r²SCAN predicts that an O3≡Si• dangling bond near the SiO₂/Si₀.₅Ge₀.₅(001) interface, with the Si₀.₅Ge₀.₅ pseudomorphically strained to Si (3.6 Å into the amorphous SiO2 from interface 2, total charge 0, reaction: Si• + H2S → Si-SH + H) (remark: one path at one site in one model; an end point may not be fully relaxed; only H's modes are counted, with one too many at the saddle; not checked against measurements) has a change in forward barrier height due to zero-point energy, for hydrogen of -0.149 eV, a ΔE_ZPE‡ (forward, D) of -0.105 eV, a ZPE correction to the reverse activation energy (H) of 0.023 eV, a ΔE_ZPE,rev (D) of 0.017 eV, a ΔZPE of reaction for H of -0.172 eV and a ΔZPE of reaction for D of -0.122 eV. r²SCAN predicts that the oxygen monovacancy in the near-interface region of nitrogen-incorporated SiO₂ on the 4H-SiC polar faces (0.4 Å into the amorphous SiO2 from interface 1, the Si face, (0001), of 4H-SiC against nitrided SiO2, total charge 0, reaction: Si-Si + HF → Si-F + H-Si) (remark: one path at one site in one model; may include a change elsewhere in the stack; only H's modes are counted; not checked against measurements) has a change in forward barrier height due to zero-point energy, for hydrogen of -0.156 eV, a ΔE_ZPE‡ (forward, D) of -0.110 eV, a ZPE correction to the reverse activation energy (H) of -0.100 eV, a ΔE_ZPE,rev (D) of -0.071 eV, a ΔZPE of reaction for H of -0.056 eV and a ΔZPE of reaction for D of -0.039 eV. r²SCAN gives a Ga DB backed by three N atoms near the interface of Si₃N₄ with the polar faces of GaN (0.6 Å into the GaN from interface 1, the Ga face, (0001), of GaN against Si3N4, total charge 0, reaction: Ga• + HF → Ga-F + H) (remark: one path at one site in one model; the released atom ends up bonded, not free; an end point may not be fully relaxed; more than one step, with one saddle converged; the path dips below its end; only H's modes are counted; not checked against measurements) a change in forward barrier height due to zero-point energy, for hydrogen of 0.001 eV, a ΔE_ZPE‡ (forward, D) of 0.001 eV, a ZPE correction to the reverse activation energy (H) of -0.135 eV, a ΔE_ZPE,rev (D) of -0.096 eV, a ΔZPE of reaction for H of 0.137 eV and a ΔZPE of reaction for D of 0.097 eV. r²SCAN gives a Ge dangling bond (backed by two Si and one Ge) near the interface of SiO2 on relaxed Si0.75Ge0.25(001) (0.9 Å into the Si0.75Ge0.25 from interface 1, total charge 0, reaction: Ge• + H2O → Ge-OH + H) (remark: one path at one site in one model; the released atom ends up bonded, not free; only H's modes are counted; not checked against measurements) a change in forward barrier height due to zero-point energy, for hydrogen of -0.222 eV, a ΔE_ZPE‡ (forward, D) of -0.157 eV, a ZPE correction to the reverse activation energy (H) of -0.082 eV, a ΔE_ZPE,rev (D) of -0.058 eV, a ΔZPE of reaction for H of -0.140 eV and a ΔZPE of reaction for D of -0.099 eV. r²SCAN predicts that a near-interface Ge dangling bond with three Ge back-bonds at HfO₂/Ge(001) (0.7 Å into the Ge from interface 2, the lower (001) face of Ge against HfO2, total charge 0, reaction: Ge-H + H2O → Ge-OH + H2) (remark: one path at one site in one model; may include a change elsewhere in the stack; only H's modes are counted; not checked against measurements) has a change in forward barrier height due to zero-point energy, for hydrogen of -0.155 eV, a ΔE_ZPE‡ (forward, D) of -0.110 eV, a ZPE correction to the reverse activation energy (H) of -0.003 eV, a ΔE_ZPE,rev (D) of -0.002 eV, a ΔZPE of reaction for H of -0.152 eV and a ΔZPE of reaction for D of -0.107 eV.